Crystal, Symmetry, Case, Functional, Density of states within about 0.4 eV of the Fermi level [states/eV per atom]
Ti5Nb2C3N4, "R3m, #160", at 4 GPa, PBE, 0.343